Lu2SnI2 (space group P-3m1); r²SCAN+rVV10; net magnetic moment: 0.00 μB per atom
Cs2Se2 (space group Immm); PBEsol; net magnetic moment: 0.00 μB per atom
CsF3 (space group I4/mcm); r2SCAN; net magnetic moment: 0.00 μB per atom
Li2MgHfS4 (space group I-4); r2SCAN; net magnetic moment: 0.00 μB per atom
AgIn3As2Se2 (space group P-4m2); r²SCAN+rVV10; net magnetic moment: 0.00 μB per atom
CsRbS (space group Pnma); r²SCAN+rVV10; net magnetic moment: 0.00 μB per atom
(HF)(NF3) (space group Cmc2_1); r2SCAN; net magnetic moment: 0.00 μB per atom
Hf2N2S (space group P-3m1); HSE06; net magnetic moment: 0.00 μB per atom
Li3UO4 (space group C2/m); r²SCAN+U; net magnetic moment: 0.00 μB per atom
YRuGeSb (space group Immm); r2SCAN; net magnetic moment: 0.00 μB per atom
H3AsO3 (space group R-3); r2SCAN; net magnetic moment: 0.00 μB per atom
AgPb2SeI3 (space group P3m1); PBE0; net magnetic moment: 0.00 μB per atom